crystal	method	remark	effective work function [eV]
crystalline CuRu/amorphous HfSiO<sub>4</sub> interface, with 7 O/nm² at the interface	DFT-r2SCAN	a learned potential made the glass; this method failed its lab check	5.846
Zn<sub>3</sub>Mo/amorphous Al<sub>2</sub>O<sub>3</sub> interface	DFT-r2SCAN	a learned potential made the glass; this method failed a lab check: effective work function on HfO₂	3.893
Nb<sub>3</sub>Si/amorphous HfSiO<sub>4</sub> interface	DFT-r2SCAN	a learned potential made the glass; this method failed a lab check: effective work function on HfO₂	4.293
MnSi/amorphous HfSiO<sub>4</sub> interface	DFT-r2SCAN	a learned potential made the glass; this method failed a lab check: effective work function on HfO₂	4.530
crystalline TaTiN<sub>2</sub>/amorphous ZrO<sub>2</sub> interface, with 4.5 O/nm² at the interface	DFT-r2SCAN	a learned potential made the glass; this method failed its lab check	4.459
crystalline Mo<sub>3</sub>W/amorphous ZrO<sub>2</sub> interface, with 7 O/nm² at the interface	DFT-r2SCAN	a learned potential made the glass; this method failed its lab check	4.198
largely disordered MgZn/amorphous ZrO<sub>2</sub> interface, with 2 O/nm² at the interface	DFT-r2SCAN	a learned potential made the glass; this method failed its lab check	3.373
Ta<sub>3</sub>Al/amorphous ZrO<sub>2</sub> interface	DFT-r2SCAN	a learned potential made the glass; this method failed a lab check: effective work function on HfO₂	3.853
Zn3Sr on amorphous HfO2	DFT-r2SCAN	a learned potential made the glass; this method failed a lab check: effective work function on HfO₂	3.245
Zn3Bi on amorphous ZrO2	DFT-r2SCAN	a learned potential made the glass; this method failed a lab check: effective work function on HfO₂	3.912
InSn/amorphous HfO<sub>2</sub> interface	DFT-r2SCAN	a learned potential made the glass; this method failed a lab check: effective work function on HfO₂	4.021
Ti3Ir on amorphous HfO2	DFT-r2SCAN	a learned potential made the glass; this method failed a lab check: effective work function on HfO₂	3.544